Calculations on TaMo3N4 (P2/m) with PET-OMAD-S (machine-learned potential) yield a formation energy per atom of -0.8 eV per atom.
With PBE+U, we obtain for Mn2Rb2Cs4O5 (C2/m) a volume of 26 Å^3/atom.
Calculations on ordered TiSi0.5Ge1.5 (C222) (ε_biax = +2% in the (001) plane, all other strains zero) with DFT (PBEsol) yield an average nearest-neighbor distance of 2.590 angstrom, a shortest center-to-vertex distance in the Ge coordination polyhedron of 2.580 angstrom and a distance from germanium to the furthest atom in its first coordination sphere of 3.336 angstrom.
Calculations on Cd2BaP2 (P-3m1) with r2SCAN meta-GGA yield a reciprocal of the direction-averaged inverse hole effective mass of 0.193 m0.